Calculated properties

(Zn, W) co-doped layered hexagonal GaN with 12.5% Zn and 4.17% W on the cation sites, layers held flat, stress-free, one quasi-random Ga40Zn6W2N48 cell / r2SCAN+rVV10 (remark: not checked against measurements) / energy relative to the wurtzite-type (B4) structure 368.4 meV per formula unit
amorphous-phase In2O3, O atom (bonded to 3 In; 3.96 Å from the defect) at interstitial H (charge +1; as a hydroxyl; nearest metals In at 2.6 Å, In at 2.6 Å, In at 2.6 Å, In at 2.7 Å and In at 2.8 Å) / HSE06 on r2SCAN geometries (remark: such values missed their lab check; a learned potential made the glass) / ¹⁷O QCC (C_Q) 5.54 MHz
SiH4 adsorbed on I-precovered (5.2 nm⁻²) Si-terminated NbSi2(10-12), 1.53 nm² cell / r2SCAN+rVV10//rev-vdW-DF2 (remark: the same calculation in rev-vdW-DF2 missed its lab check on clean surfaces; the layer rearranges into a higher form than its reference, and a lower one may exist; an adsorbed state may be short-lived) / change in adsorbate binding energy from the clean surface (positive = weakened, negative = strengthened) 0.54 eV
aminated m-HfO2(001) with 3.8 bridging NH2/nm² and 3.8 bridging OH/nm², C atom (in C5HF6O2; bonded to 3 F and C; one of 2 alike) of reacted hexafluoroacetylacetone (enol) (split into C5HF6O2 (on Hf) and H (on O)), coverage 0.95 per nm² / PBEsol ΔSCF on r2SCAN+rVV10 geometries (remark: not checked against measurements; the surface is metastable, as it has a lower form; other products may be lower; less sure, as electrons probably drifted into a level that the hole pulls down) / core-level C 1s binding-energy shift relative to C bonded to 3 F and C in gaseous Hhfac, a mean over 2 such atoms -2.17 eV
clean (0001) face of Al2O3 in the alpha phase, B atom (bonded to 3 H, and to O of the surface) of intact adsorbed BH3, coverage 0.73 per nm² / PBEsol ΔSCF on r2SCAN+rVV10 geometries (remark: its lab check passed, but had no case like this) / B 1s core-level binding energy (CLBE, from the surface's pre-adsorption vacuum level, aligned to one measured peak) 194.90 eV
(0001) face of 4H-SiC with one hydrogen atom bonded to every surface silicon atom, etch step (*C)3Si• + COF2(g) → (*C)3SiF + COF(g) (the dangling bond taking F from COF2), 0.98 nm² cell / transition-state theory on HSE06-D3(BJ)//r2SCAN+rVV10 (remark: this method missed its lab check on barriers; on the hexagonally stacked one of this polytype's two terraces; semilocal DFT tends to lower or remove radicals' barriers) / log10 of the reaction rate per free site in s⁻¹ from the gas phase at 1 Torr and 25 °C -13.3 / log10 of the reaction rate per free site in s⁻¹ from the gas phase at 1 Torr and 250 °C -6.3 / log10 of the reaction rate per free site in s⁻¹ from the gas phase at 1 Torr and 600 °C -2.3 / log₁₀[k(25 °C)/s⁻¹] for reaction from the adsorbed complex -5.1 / log₁₀[k(250 °C)/s⁻¹] for reaction from the adsorbed complex 2.6
α-cristobalite SiO2(101) with 4.9 single silanols per nm², band of the Si-O stretch of O bonded to Hf and Si (mixed with the Hf-O stretch of O bonded to Hf and Si; one mode per cell) at the reacting site before the step O-HfI3* + H → O-HfI2* + HI (earlier: HfI4 binds at O-H and loses I as HI), 1.6 nm² cell / rev-vdW-DF2 (remark: not checked against measurements) / IR intensity per cell with the field normal to the surface 400 km/mol
reaction (MeCp)* → cyclo[C(CH2)CHCHCHCH]* + H* on Hf/N-terminated HfN(100) / harmonic transition-state theory on RPBE//rev-vdW-DF2 / log10 of the rate constant of the forward reaction in s⁻¹ at 200 °C 0.1 / log10 of the rate constant of the forward reaction in s⁻¹ at 300 °C 2.2 / log10 of the rate constant of the forward reaction in s⁻¹ at 400 °C 3.7 / log10 of the site-normalized backward rate constant in s⁻¹ at unit coverages, 300 °C -1.4
orthorhombic Hf0.5Zr0.5O2(100) on amorphous SiO2, O atom (bonded to 2 Hf at 2.07 to 2.32 Å and 2 Zr at 2.10 to 2.28 Å; 2.5 Å from the defect's centre; 5.4 Å into the orthorhombic Hf0.5Zr0.5O2 from the interface) at an O vacancy (charge 0; 4.5 Å into the orthorhombic Hf0.5Zr0.5O2 from the interface) in a stack / r2SCAN ΔSCF on HSE06 geometries (remark: atoms' shifts narrowly missed their lab check; one small model of the interface; the alloy is an ordered stand-in) / O 1s core-level shift vs. the average line in pristine orthorhombic Hf0.5Zr0.5O2 0.18 eV
bare NiO(100), reaction Ni* + GaCl3(g) → [1 Ga in Ni's place, with 1 Cl adsorbed]* + NiCl2(g) at a top Ni atom (originally bonded to 5 O), 1.38 nm² cell / HSE06-D3(BJ)//r2SCAN+rVV10 (remark: not checked against measurements) / conversion reaction energy -0.10 eV
amorphous indium gallium zinc oxide with an atomic ratio of In:Ga:Zn = 3:1:1, O atom (bonded to 1 Ga and 2 Zn; 3.12 Å from the defect) at an O vacancy (charge 0; the missing O was bonded to 2 In and 2 Zn; nearest metals Zn at 1.6 Å, Zn at 1.8 Å, In at 1.8 Å, In at 2.5 Å and Zn at 3.7 Å) / HSE06 on r2SCAN geometries (remark: such values missed their lab check; a learned potential made the glass) / ¹⁷O QCC (C_Q) 5.34 MHz
amorphous In-Ga-Zn oxide (In:Ga:Zn = 2:1:3), Ga atom (bonded to 4 O at 1.83 to 1.94 Å), defect-free, quenched sample 5 / r2SCAN with semicore states (remark: such values missed their lab check; a learned potential made the glass) / gallium-71 quadrupolar coupling C_Q 18.4 MHz
amorphous indium gallium zinc oxide with an atomic ratio of In:Ga:Zn = 2:2:1, metal with a share of the trapped electrons at interstitial H (charge -1; with two electrons trapped on metals) / HSE06 on r2SCAN geometries (remark: such values missed their lab check, which had only other elements; a learned potential made the glass; some sites may ionize in a larger cell; some sites aren't minima in HSE06; some sites include a lasting rearrangement of the glass; most sites are probably less stable than at charge +1) / average absolute ¹¹⁵In quadrupole coupling constant C_Q over 40 sites occupied by In 282 MHz / smallest ¹¹⁵In NMR quadrupolar coupling magnitude C_Q among 40 sites where the atom in question is indium 112 MHz / max abs(C_Q) for ¹¹⁵In over 40 sites where that atom is In 496 MHz / 1σ variation over 40 In sites in the unsigned ¹¹⁵In NMR quadrupolar coupling C_Q 89 MHz / average magnitude of C_Q = e²qQ/h for ¹¹⁵In over the 19 sites with In–O coordination number 4 286 MHz
cubic diamond (carbon), Ca_C center, neutral / DFT-r2SCAN (remark: rough, as its electronic state depends on the k-points; sensitive to a small gap between the defect's levels) / stretching force constant between calcium and each of its 2 nearest carbon atoms 25.4 eV/Å² / radial force constant per pair for the 3rd to 4th shortest Ca–C distances 18.3 eV/Å²
CH3OH on (110)-oriented tetragonal MoSi2 with a mixed Mo/Si terminating layer / r2SCAN+rVV10//rev-vdW-DF2 (remark: the same calculation in rev-vdW-DF2 missed its lab check on binding energies) / free energy of adsorption with harmonic vibrational contributions at 200 °C and 10 Pa 0.24 eV / free energy of adsorption with harmonic vibrational contributions at 300 °C and 10 Pa 0.47 eV / free energy of adsorption with harmonic vibrational contributions at 400 °C and 10 Pa 0.71 eV
gaseous HfCpF3, name: (cyclopentadienyl)trifluorohafnium / G0W0@ωB97X-D3(BJ)//ωB97X-D3(BJ) (remark: not checked against measurements) / ionization energy of occupied level 1, counted from the highest, degenerate levels grouped 10.0 eV / ionization energy of occupied level 2, counted from the highest, degenerate levels grouped 14.1 eV / ionization energy of occupied level 3, counted from the highest, degenerate levels grouped 14.2 eV / ionization energy of occupied level 4, counted from the highest, degenerate levels grouped 14.5 eV / ionization energy of occupied level 5, counted from the highest, degenerate levels grouped 14.7 eV / ionization energy of occupied level 6, counted from the highest, degenerate levels grouped 15.0 eV
atomic O adsorbed on Rh(211) precovered with 5.6 O per nm², 1.78 nm² cell / r2SCAN+rVV10//rev-vdW-DF2 (remark: the same calculation in rev-vdW-DF2 missed its lab check on clean surfaces; the layer rearranges into a higher form than its reference, and a lower one may exist; the slab's lower magnetic state isn't used) / E_f (vs. H2O(g), H2(g)) 0.80 eV
AlCl4 on the Al-terminated (100) surface of NiAl / rev-vdW-DF2 (remark: some starts fell apart, so it may be short-lived) / nearest-neighbor distance from adsorbate Al to surface Al 2.63 Å / shortest Cl-Al distance (adsorbate Cl, surface Al) 2.28 Å / length of the longest Al-Cl bond within the adsorbed species 2.55 Å
amorphous indium gallium zinc oxide with an atomic ratio of In:Ga:Zn = 1:1:4, In atom (neighbours O at 2.11, 2.12, 2.14, 2.18 and 2.24 Å; nearest metal Zn at 3.13 Å; 2.67 Å from the defect) at interstitial H (charge +1; as a hydroxyl; nearest metals Zn at 2.4 Å, Zn at 2.4 Å, Zn at 2.4 Å, Zn at 2.6 Å and In at 2.7 Å) / HSE06 on r2SCAN geometries (remark: such values missed their lab check, which had only other elements; a learned potential made the glass; includes a lasting rearrangement of the glass) / ¹¹⁵In quadrupole coupling C_Q (eQV_zz/h) 289 MHz / electric-field-gradient (EFG) asymmetry η 0.29
amorphous indium-zinc oxide (1:2 In:Zn), O atom (bonded to 2 In and 2 Zn; 3.47 Å from the defect) at an O vacancy holding one H (charge +1; as H on metal; the missing O was bonded to 1 In and 3 Zn; nearest metals Zn at 1.9 Å, Zn at 1.9 Å, In at 2.4 Å, Zn at 2.8 Å and In at 3.0 Å) / HSE06 on r2SCAN geometries (remark: such values missed their lab check; a learned potential made the glass; includes a lasting rearrangement of the glass) / ¹⁷O QCC (C_Q) 2.28 MHz
elementary step Al(CH3)2Cl* → Al(CH3)Cl* + CH3* on RhAl(110) (Al/Rh termination) precovered with 3.0 PF3 per nm², 1.01 nm² cell / rev-vdW-DF2 (remark: this method missed its lab check on clean surfaces' barriers) / transition-state energy relative to the adsorbed reactant 0.05 eV / saddle-point energy with respect to the gaseous reactant -1.35 eV / difference in gas-referenced transition-state energy between the covered and clean surfaces (covered − clean) 0.27 eV
short-circuited TiN(111)/Al0.67Sc0.33N(0001)/TiN(111) capacitor with a wurtzite film and Ti-terminated electrodes, 8 cation planes thick, ordered alloy with zigzag chains of the rarer cation, rock-salt TiN strained to fit the film, abrupt single-domain model, with Ta in place of the metal of the electrode's first plane at its top interface / LDA on r2SCAN+rVV10 geometries (remark: not checked against measurements; the electrode is strained by up to 5.6%; an electrode reconstructed) / difference in average electron barrier height of the two interfaces (polarization up minus down) -0.06 eV / ΔE (Pup state minus P_down state) -0.82 J m-2
cluster of 6 Rh atoms on the bare monoclinic WO3(001) surface, lowest heaped or upright form / r2SCAN+rVV10 / closest Rh···Rh contact within the cluster 2.38 Å / shortest interatomic distance to O in the surface 2.05 Å / Bader net charge on the supported cluster (positive = electron-deficient) 1.61 e / cluster-projected net spin moment, Hirshfeld scheme 7.6 Bohr magnetons / adhesion energy relative to the free cluster frozen in its supported geometry (positive = bound) 7.08 eV
gaseous IrF3, name: iridium trifluoride / binary-encounter-Bethe (BEB) theory on G0W0 levels//ωB97X-D3(BJ) (remark: not checked against measurements) / total ionization cross section at an incident electron energy of 100 eV 9.10 Å² / total ionization cross section at an incident electron energy of 200 eV 8.11 Å² / total ionization cross section at an incident electron energy of 500 eV 5.26 Å² / total ionization cross section at an incident electron energy of 1000 eV 3.33 Å²